| crystal | symmetry | lab value | method | remark | result |
|---|---|---|---|---|---|
| TlBaBiSnTe5 | Cmc21 | - | HSE06 | - | calculated least direct gap 0.17 eV |
| MnSiN2 | P41212 | - | a study of an altermagnet's splitting in HSE06 (with r2SCAN's k-mesh correction) | from a coarse k-mesh | mean altermagnetic splitting in HSE06 0.099 eV |
| BiMg2AlO6 | R3 | - | PBEsol, at 300 K with vibrations | - | volume at 300 K with vibrations by PBEsol 10.81 Å³ per atom |
| β-pyrochlore RbOs2O6 | - | - | PBE | - | formation energy -1.23 eV/atom |
| rhombohedral BiAlO3 | - | - | HSE06 | - | calculated least direct gap 4.14 eV |
| V2O3F | Cmcm | - | r2SCAN+U+rVV10 | - | calculated band gap 0.76 eV |
| Cs2AuInBr6 | I4/mmm | - | r2SCAN+rVV10 | - | formation energy -1.25 eV/atom |
| CsTlO2 | P63/mmc | - | DD-r2SCANH with spin-orbit coupling | - | excess of the least direct gap over the band gap by DD-r2SCANH 0.09 eV |
| Ca5Ti5Ge2F38 | P-1 | - | r2SCAN+U | - | density 2.80 g/cm³; energy above competing phases -3 meV/atom |
| RbMgTaO4 | P21/m | - | HSE06 | - | volume 15.6 Å³/atom |
| TiZnGa2 | P4/mmm | - | r2SCAN | - | density 7.07 g/cm³; energy above competing phases -8 meV/atom; cohesive energy 3.37 eV/atom; states at Fermi level 0.26 per eV per atom |
| HgVO3 | C2/m | - | r2SCAN | - | magnetic moment 0.00 μB/atom |
| La2MnPdO6 | P21/c | - | r2SCAN+U | - | volume 12.7 Å³/atom |
| Zn2BeMoN4 | Pc | - | r2SCAN+rVV10 | - | formation energy -0.58 eV/atom |
| Mg2Mn3Fe7O16 | Pm | - | r2SCAN+U | - | formation energy -1.95 eV/atom |
| K2CoSe2 | Ibam | - | r2SCAN+rVV10 | - | Young's modulus 30 GPa |
| MgNb2N4 | I41md | - | r2SCAN | - | formation energy -1.12 eV/atom |
| CsCoFeO4 | I-4 | - | HSE06 | - | largest atomic moment 3.59 μB; magnetisation 0.00 T |
| K2ThBi2 | R-3m | - | r2SCAN+rVV10 | - | calculated least direct gap 0.37 eV |
| CsTaSe5 | P21 | - | HSE06 | - | calculated least direct gap 1.32 eV |
| FeRe2O8 | P-1 | - | r2SCAN+U | the magnetic order is undecided | magnetic moment 0.05 μB/atom |
| HfS3 | P21/m | optical gap 2.8 eV (ZrSe3 type, optical absorption) | r2SCAN+D4 | - | calculated band gap 1.48 eV |
| Sr2Rh5B4 | Fmmm | - | PBE | - | formation energy -0.56 eV/atom |
| V2WO8 | Cm | - | r2SCAN | - | magnetic moment 0.00 μB/atom |